Relaxed structures from a DFT study of C on P's site at the P core of the Lomer edge dislocation in GaP (F-43m)

They can include metastable forms and reference structures, such as a clean host or a free molecule. Learned potentials proposed many of the starting structures, and made any amorphous part.

The defect in the dipole's cell (CGa280P279, charge +1), relaxed in r2SCAN:
560
Lattice="19.1433 -19.3605 -1.9294 19.1434 19.3605 1.9258 0 0 15.4207" pbc="T T T"
Ga 19.149 -17.3 -0.001
P 17.345 -15.866 -0.003
P 21.171 -15.918 -0.004
Ga 19.661 -11.768 -0.005
Ga 23.498 -11.805 -0.004
Ga 15.909 -11.671 -0.004
Ga 12.146 -11.506 -0.003
P 25.495 -10.458 -0.003
P 21.599 -10.385 -0.004
P 14.078 -10.255 -0.006
P 17.82 -10.332 -0.006
P 10.208 -10.247 -0.001
Ga 8.281 -6.413 0.001
Ga 12.126 -6.412 -0.005
Ga 15.886 -6.303 -0.006
Ga 19.615 -6.219 -0.003
Ga 23.479 -6.189 0.005
Ga 27.388 -6.119 -0.002
Ga 31.316 -6.125 -0.001
P 10.207 -5.165 -0.001
P 6.451 -5.02 0.003
P 13.961 -5.017 -0.005
P 17.673 -4.837 -0.003
P 21.486 -4.82 -0.001
P 33.337 -4.768 0.001
P 25.381 -4.74 0.017
P 29.353 -4.654 0
Ga 8.983 -1.195 0
Ga 11.412 -1.198 -0.002
Ga 5.305 -0.789 0
Ga 15.101 -0.79 -0.002
Ga 1.451 -0.712 -0.001
Ga 18.965 -0.712 -0.001
Ga 22.86 -0.661 0.002
Ga 35.853 -0.667 -0.004
Ga 26.833 -0.571 0.003
Ga 31.895 -0.571 0
P 18.751 -18.646 1.924
Ga 21.392 -14.551 1.923
Ga 17.577 -14.506 1.923
P 23.405 -13.204 1.922
P 19.539 -13.135 1.922
P 15.829 -12.993 1.923
Ga 10.208 -8.961 1.926
Ga 14.076 -8.966 1.923
Ga 17.834 -8.993 1.922
Ga 21.614 -8.993 1.923
Ga 25.495 -9.022 1.925
P 8.272 -7.7 1.929
P 12.146 -7.699 1.924
P 15.952 -7.618 1.922
P 19.701 -7.588 1.924
P 23.544 -7.604 1.926
P 27.423 -7.561 1.926
Ga 10.195 -3.89 1.927
Ga 6.555 -3.711 1.932
Ga 13.846 -3.708 1.922
Ga 17.487 -3.481 1.924
Ga 21.318 -3.444 1.927
Ga 33.456 -3.363 1.93
Ga 25.283 -3.316 1.95
Ga 29.341 -3.201 1.92
P 8.445 -2.436 1.926
P 11.955 -2.437 1.928
P 4.899 -2.127 1.927
P 15.511 -2.127 1.926
P 19.304 -2.061 1.927
P 23.172 -2.022 1.929
P 35.538 -2.031 1.923
P 31.528 -1.924 1.926
Ga 7.852 1.828 1.925
Ga 12.547 1.824 1.929
Ga 3.872 2.014 1.926
Ga 16.534 2.011 1.929
Ga 20.407 2.06 1.93
Ga 24.196 2.13 1.945
Ga 34.498 2.118 1.933
P 10.205 2.977 1.927
P 5.984 3.325 1.924
P 14.423 3.318 1.931
P 18.383 3.437 1.93
P 22.207 3.499 1.928
P 32.902 3.754 1.938
P 29.31 4.096 1.946
Ga 8.27 7.414 1.926
Ga 12.144 7.413 1.928
Ga 16.059 7.549 1.93
Ga 19.898 7.586 1.93
Ga 23.652 7.683 1.929
Ga 27.413 7.851 1.931
P 10.208 8.878 1.927
P 14.064 8.898 1.928
P 17.961 8.966 1.93
P 21.741 9.021 1.929
P 25.483 9.104 1.928
Ga 19.949 13.135 1.929
Ga 23.669 13.053 1.93
Ga 16.095 13.153 1.929
P 18.078 14.533 1.928
P 21.885 14.52 1.928
P 27.208 -1.85 1.973
Ga 30.954 2.54 1.99
P 25.831 3.724 1.957
Ga 27.754 2.433 2.193
Ga 19.149 -17.3 3.848
P 17.345 -15.866 3.849
P 21.171 -15.919 3.849
Ga 19.661 -11.768 3.849
Ga 23.498 -11.806 3.85
Ga 15.91 -11.671 3.85
P 21.599 -10.386 3.85
P 17.82 -10.332 3.85
Ga 15.886 -6.303 3.849
Ga 12.146 -11.506 3.852
P 25.496 -10.458 3.851
P 14.078 -10.255 3.852
P 10.208 -10.247 3.853
Ga 8.281 -6.413 3.857
Ga 12.126 -6.412 3.851
Ga 19.615 -6.219 3.851
Ga 23.477 -6.193 3.851
Ga 27.396 -6.116 3.852
Ga 31.312 -6.12 3.853
P 10.207 -5.165 3.854
P 6.451 -5.02 3.858
P 13.961 -5.017 3.851
P 17.673 -4.837 3.852
P 21.486 -4.822 3.852
P 25.379 -4.752 3.852
P 33.338 -4.77 3.852
P 29.355 -4.644 3.852
Ga 8.982 -1.194 3.855
Ga 11.411 -1.197 3.854
Ga 5.299 -0.789 3.855
Ga 15.105 -0.79 3.853
Ga 1.435 -0.71 3.854
Ga 18.976 -0.709 3.854
Ga 22.895 -0.652 3.853
Ga 35.808 -0.662 3.851
Ga 31.755 -0.528 3.851
Ga 27.063 -0.289 3.853
P 7.41 0.506 3.852
P 12.996 0.5 3.857
P 3.497 0.668 3.853
P 16.912 0.665 3.856
P 20.801 0.716 3.855
P 24.711 0.805 3.854
P 33.97 0.788 3.85
C 28.277 1.341 3.852
P 30.175 1.268 3.852
Ga 10.205 4.449 3.854
Ga 6.151 4.713 3.852
Ga 14.257 4.707 3.857
Ga 18.162 4.805 3.857
Ga 21.981 4.854 3.856
Ga 25.667 5.071 3.854
Ga 33.035 5.088 3.851
Ga 29.361 5.361 3.852
P 8.247 5.964 3.854
P 12.165 5.963 3.855
P 16.15 6.149 3.858
P 20.018 6.22 3.858
P 23.735 6.363 3.856
P 27.422 6.572 3.853
P 31.285 6.582 3.851
Ga 10.208 10.327 3.854
Ga 14.067 10.334 3.856
Ga 17.949 10.357 3.857
Ga 21.726 10.36 3.857
Ga 25.48 10.394 3.856
P 16.021 11.745 3.856
P 23.605 11.739 3.857
P 12.139 11.796 3.856
P 19.861 11.765 3.856
Ga 18.251 15.911 3.856
Ga 22.07 15.878 3.856
P 20.255 17.298 3.853
Ga 27.754 2.433 5.51
P 27.208 -1.849 5.733
Ga 30.954 2.54 5.714
P 18.774 -18.644 5.779
Ga 21.391 -14.551 5.776
Ga 17.574 -14.507 5.775
P 23.404 -13.205 5.777
P 19.537 -13.136 5.776
P 15.82 -13 5.773
Ga 10.207 -8.962 5.781
Ga 14.077 -8.966 5.779
Ga 17.835 -8.993 5.777
Ga 21.614 -8.993 5.777
Ga 25.495 -9.022 5.778
P 8.272 -7.7 5.784
P 12.146 -7.7 5.779
P 15.952 -7.618 5.778
P 19.701 -7.588 5.778
P 23.544 -7.605 5.777
P 27.423 -7.561 5.778
Ga 10.195 -3.89 5.782
Ga 6.555 -3.711 5.787
Ga 13.846 -3.708 5.777
Ga 17.487 -3.481 5.779
Ga 21.317 -3.444 5.778
Ga 33.456 -3.363 5.775
Ga 25.283 -3.316 5.754
Ga 29.341 -3.201 5.785
P 8.445 -2.436 5.781
P 11.955 -2.438 5.783
P 4.899 -2.127 5.783
P 15.511 -2.127 5.782
P 19.304 -2.061 5.781
P 23.172 -2.022 5.777
P 35.538 -2.031 5.779
P 31.528 -1.924 5.778
Ga 7.852 1.828 5.78
Ga 12.547 1.824 5.783
Ga 3.872 2.014 5.78
Ga 16.534 2.011 5.782
Ga 20.407 2.06 5.779
Ga 24.196 2.13 5.763
Ga 34.498 2.118 5.767
P 10.205 2.976 5.782
P 5.984 3.325 5.779
P 14.424 3.318 5.785
P 18.383 3.437 5.784
P 22.207 3.499 5.784
P 25.831 3.724 5.75
P 32.902 3.754 5.763
P 29.31 4.096 5.758
Ga 8.27 7.415 5.781
Ga 12.144 7.414 5.783
Ga 16.059 7.549 5.785
Ga 19.898 7.586 5.785
Ga 23.652 7.683 5.782
Ga 27.413 7.851 5.775
P 10.208 8.878 5.782
P 14.064 8.898 5.783
P 17.961 8.966 5.785
P 21.741 9.021 5.785
P 25.483 9.104 5.783
Ga 19.949 13.135 5.784
Ga 23.669 13.053 5.785
Ga 16.094 13.152 5.783
P 18.077 14.532 5.782
P 21.885 14.52 5.783
P 28.229 1.321 7.632
Ga 19.159 -17.299 7.706
P 17.357 -15.863 7.705
P 21.177 -15.917 7.705
Ga 19.659 -11.769 7.703
Ga 23.497 -11.806 7.704
Ga 15.906 -11.675 7.7
Ga 12.141 -11.519 7.699
P 25.495 -10.458 7.705
P 21.598 -10.386 7.704
P 10.208 -10.252 7.707
P 14.071 -10.264 7.702
P 17.817 -10.335 7.703
Ga 8.281 -6.414 7.712
Ga 12.126 -6.413 7.707
Ga 15.885 -6.304 7.705
Ga 19.614 -6.22 7.705
Ga 23.479 -6.189 7.698
Ga 27.388 -6.119 7.706
Ga 31.316 -6.125 7.707
P 10.207 -5.165 7.71
P 6.451 -5.02 7.713
P 13.96 -5.018 7.706
P 17.673 -4.838 7.707
P 21.485 -4.821 7.705
P 33.337 -4.768 7.704
P 25.381 -4.741 7.687
P 29.353 -4.654 7.704
Ga 8.983 -1.195 7.71
Ga 11.412 -1.197 7.708
Ga 5.304 -0.789 7.71
Ga 15.102 -0.79 7.708
Ga 1.45 -0.712 7.709
Ga 18.966 -0.711 7.707
Ga 22.861 -0.661 7.705
Ga 35.852 -0.666 7.705
Ga 26.832 -0.57 7.702
Ga 31.896 -0.57 7.703
P 7.413 0.507 7.707
P 12.994 0.5 7.713
P 3.505 0.668 7.708
P 16.908 0.665 7.711
P 20.787 0.717 7.709
P 24.679 0.793 7.699
P 34.032 0.788 7.703
P 30.465 1.303 7.69
Ga 10.206 4.449 7.709
Ga 6.15 4.713 7.707
Ga 14.258 4.707 7.712
Ga 18.164 4.804 7.711
Ga 21.984 4.852 7.709
Ga 25.693 5.055 7.673
Ga 33.023 5.077 7.689
Ga 29.335 5.337 7.683
P 8.247 5.964 7.708
P 12.166 5.963 7.71
P 16.151 6.148 7.712
P 20.021 6.219 7.713
P 23.75 6.347 7.699
P 27.421 6.574 7.704
P 31.266 6.561 7.696
Ga 10.208 10.327 7.709
Ga 14.067 10.334 7.71
Ga 17.949 10.357 7.712
Ga 21.726 10.36 7.712
Ga 25.481 10.393 7.71
P 16.021 11.745 7.71
P 23.606 11.739 7.712
P 12.139 11.796 7.708
P 19.861 11.765 7.712
Ga 18.252 15.91 7.708
Ga 22.07 15.878 7.71
P 20.255 17.298 7.708
P 18.776 -18.643 9.634
Ga 17.58 -14.505 9.634
Ga 21.394 -14.55 9.633
P 23.406 -13.203 9.633
P 19.541 -13.134 9.633
P 15.831 -12.992 9.633
Ga 10.207 -8.966 9.636
Ga 14.072 -8.975 9.633
Ga 17.831 -8.997 9.632
Ga 21.613 -8.992 9.63
Ga 25.492 -9.023 9.633
P 8.272 -7.704 9.639
P 12.145 -7.703 9.634
P 15.948 -7.623 9.632
P 19.698 -7.59 9.632
P 23.543 -7.602 9.628
P 27.421 -7.563 9.633
Ga 10.195 -3.89 9.637
Ga 6.556 -3.711 9.642
Ga 13.845 -3.709 9.632
Ga 17.483 -3.482 9.634
Ga 21.308 -3.448 9.634
Ga 25.245 -3.366 9.631
Ga 33.466 -3.372 9.634
Ga 29.353 -3.227 9.635
P 8.445 -2.435 9.636
P 11.955 -2.438 9.638
P 4.9 -2.127 9.637
P 15.509 -2.127 9.636
P 19.299 -2.061 9.636
P 23.161 -2.027 9.634
P 35.546 -2.031 9.634
P 27.169 -1.922 9.636
P 31.543 -1.926 9.634
Ga 7.855 1.829 9.636
Ga 12.547 1.824 9.639
Ga 3.877 2.015 9.636
Ga 16.532 2.011 9.638
Ga 20.401 2.059 9.636
Ga 24.191 2.114 9.628
Ga 34.517 2.119 9.629
Ga 27.705 2.565 9.594
Ga 30.994 2.568 9.623
P 10.205 2.977 9.637
P 5.987 3.326 9.634
P 14.423 3.318 9.641
P 18.38 3.437 9.64
P 22.205 3.493 9.637
P 25.767 3.773 9.629
P 32.935 3.773 9.63
P 29.348 4.121 9.629
Ga 8.27 7.414 9.636
Ga 12.144 7.413 9.638
Ga 16.06 7.548 9.639
Ga 19.9 7.584 9.64
Ga 23.659 7.674 9.628
Ga 27.413 7.848 9.632
P 10.208 8.878 9.636
P 14.064 8.898 9.638
P 17.962 8.965 9.64
P 21.746 9.014 9.636
P 25.484 9.101 9.637
Ga 19.95 13.134 9.639
Ga 23.669 13.053 9.64
Ga 16.095 13.153 9.636
P 18.078 14.532 9.636
P 21.886 14.52 9.638
Ga 19.159 -17.299 11.563
P 17.358 -15.863 11.562
P 21.177 -15.917 11.561
Ga 19.661 -11.766 11.561
Ga 23.497 -11.805 11.561
Ga 15.907 -11.675 11.566
Ga 12.141 -11.519 11.571
P 25.494 -10.457 11.562
P 21.6 -10.382 11.561
P 10.208 -10.252 11.566
P 14.072 -10.263 11.564
P 17.818 -10.334 11.562
Ga 8.281 -6.414 11.566
Ga 12.125 -6.414 11.56
Ga 15.884 -6.305 11.557
Ga 19.611 -6.221 11.56
Ga 23.468 -6.204 11.562
Ga 27.386 -6.127 11.562
Ga 31.32 -6.13 11.563
P 10.206 -5.166 11.564
P 6.451 -5.02 11.568
P 13.959 -5.018 11.56
P 17.671 -4.838 11.561
P 21.482 -4.824 11.562
P 25.367 -4.765 11.562
P 33.341 -4.772 11.563
P 29.354 -4.66 11.562
Ga 8.983 -1.195 11.565
Ga 11.412 -1.198 11.564
Ga 5.306 -0.789 11.565
Ga 15.101 -0.79 11.563
Ga 1.453 -0.712 11.565
Ga 18.963 -0.712 11.564
Ga 22.853 -0.668 11.564
Ga 35.857 -0.668 11.561
Ga 26.803 -0.572 11.563
Ga 31.907 -0.573 11.562
P 7.414 0.507 11.562
P 12.994 0.5 11.568
P 3.506 0.669 11.563
P 16.906 0.665 11.567
P 20.785 0.716 11.565
P 24.671 0.791 11.564
P 34.036 0.79 11.561
P 28.228 1.309 11.562
P 30.467 1.301 11.562
Ga 10.206 4.45 11.565
Ga 6.152 4.713 11.563
Ga 14.257 4.707 11.567
Ga 18.162 4.804 11.567
Ga 21.982 4.848 11.566
Ga 25.669 5.084 11.564
Ga 33.038 5.089 11.56
Ga 29.348 5.356 11.562
P 8.248 5.965 11.564
P 12.165 5.963 11.566
P 16.15 6.149 11.568
P 20.02 6.217 11.568
P 23.732 6.364 11.566
P 27.421 6.575 11.564
P 31.278 6.572 11.561
Ga 10.208 10.326 11.564
Ga 14.069 10.332 11.565
Ga 17.951 10.357 11.567
Ga 21.731 10.353 11.567
Ga 25.481 10.39 11.566
P 16.022 11.745 11.564
P 23.607 11.737 11.567
P 12.14 11.793 11.564
P 19.865 11.761 11.566
Ga 18.257 15.908 11.564
Ga 22.072 15.877 11.565
P 20.259 17.298 11.563
P 18.774 -18.644 13.49
Ga 21.391 -14.551 13.489
Ga 17.575 -14.507 13.491
P 23.404 -13.204 13.488
P 19.537 -13.135 13.488
P 15.82 -13 13.494
Ga 10.207 -8.962 13.492
Ga 14.077 -8.966 13.487
Ga 17.835 -8.993 13.488
Ga 21.615 -8.992 13.491
Ga 25.492 -9.023 13.49
P 8.272 -7.7 13.494
P 12.146 -7.7 13.489
P 15.952 -7.618 13.486
P 19.701 -7.587 13.489
P 23.544 -7.601 13.495
P 27.421 -7.563 13.492
Ga 10.195 -3.89 13.492
Ga 6.556 -3.712 13.497
Ga 13.845 -3.709 13.486
Ga 17.483 -3.483 13.489
Ga 21.307 -3.449 13.491
Ga 25.245 -3.366 13.494
Ga 33.467 -3.372 13.491
Ga 29.353 -3.227 13.49
P 8.445 -2.436 13.491
P 11.955 -2.438 13.493
P 4.9 -2.127 13.493
P 15.509 -2.127 13.492
P 19.298 -2.062 13.492
P 23.161 -2.027 13.493
P 35.547 -2.031 13.489
P 27.169 -1.923 13.49
P 31.543 -1.926 13.49
Ga 7.855 1.829 13.491
Ga 12.547 1.824 13.494
Ga 3.877 2.015 13.491
Ga 16.532 2.011 13.494
Ga 20.401 2.059 13.494
Ga 24.191 2.114 13.502
Ga 34.517 2.119 13.492
Ga 27.706 2.565 13.531
Ga 30.994 2.568 13.502
P 10.205 2.977 13.493
P 5.987 3.326 13.49
P 14.423 3.318 13.496
P 18.38 3.437 13.496
P 22.205 3.493 13.495
P 25.768 3.773 13.499
P 32.935 3.773 13.492
P 29.349 4.121 13.496
Ga 8.27 7.415 13.492
Ga 12.144 7.414 13.493
Ga 16.06 7.549 13.495
Ga 19.9 7.585 13.495
Ga 23.659 7.674 13.504
Ga 27.412 7.849 13.495
P 10.207 8.879 13.492
P 14.064 8.898 13.494
P 17.962 8.966 13.495
P 21.746 9.015 13.499
P 25.484 9.102 13.495
Ga 16.098 13.15 13.493
Ga 19.951 13.133 13.492
Ga 23.67 13.052 13.495
P 18.08 14.531 13.492
P 21.887 14.519 13.492
P 7.414 0.506 15.418
P 12.994 0.5 15.423
P 3.505 0.668 15.418
P 16.907 0.665 15.422
P 20.787 0.716 15.422
P 24.679 0.792 15.43
P 34.032 0.788 15.418
P 30.464 1.302 15.435
Ga 10.205 4.45 15.42
Ga 6.15 4.713 15.418
Ga 14.258 4.707 15.423
Ga 18.164 4.804 15.423
Ga 21.984 4.852 15.423
Ga 33.023 5.077 15.432
Ga 29.335 5.337 15.442
P 8.247 5.965 15.419
P 12.165 5.963 15.421
P 16.151 6.149 15.424
P 20.021 6.219 15.423
P 23.75 6.347 15.433
P 27.421 6.574 15.423
P 31.266 6.561 15.426
Ga 10.208 10.326 15.421
Ga 14.068 10.333 15.421
Ga 17.949 10.357 15.423
Ga 21.726 10.36 15.423
Ga 25.481 10.393 15.422
P 16.021 11.745 15.422
P 23.606 11.739 15.422
P 12.14 11.794 15.421
P 19.861 11.765 15.422
Ga 18.257 15.907 15.419
Ga 22.072 15.876 15.42
P 20.259 17.298 15.418
P 28.229 1.32 15.493
Ga 25.693 5.055 15.455
